Simulation summary

- B_Si substitutional defect at the (113) twin boundary in C54-type TiSi2, one solute atom per 0.72 nm², with a the shortest axis and c the longest: DFT (PBEsol) (remark: not checked against measurements; the solute relaxes over 1 Å off that site) E_seg at the most stable segregation site, relative to a substitutional site in bulk TiSi2 (negative if bound) -1.66 eV